Pb2SnTiO6 in Amm2 | DFT-PBE | calculated electronic band gap 2.0 eV